* reaction MoH2Cp2(g) + 5 SiH2Cl2(g) → MoSi2(s) + 3 SiCl2(g) + 5 C2H2(g) + 4 H2(g) + 4 HCl(g): optB88-vdW//rev-vdW-DF2 (remark: this method missed its lab check, putting depositions too far uphill) E$_{elec}$(products) − E$_{elec}$(reactants) 16.47 eV, reaction free energy at 200 °C with each gas at 1 bar 8.69 eV, reaction free energy at 300 °C with each gas at 1 bar 7.24 eV, reaction free energy at 400 °C with each gas at 1 bar 5.77 eV
* bare TiN(100), ordered monolayer of the carboxylic acid C5H10O2 (R-COOH → RCOO* + ½ H2, R = butyl), 3.2 molecules per nm², 2 per cell: rev-vdW-DF2 number of tail bonds in the gauche conformation 0 per cell, ⟨N$_{bonds}$⟩ (molecule–surface) 2 per molecule, average adsorbate–substrate bond length d(O–Ti) 2.08 angstrom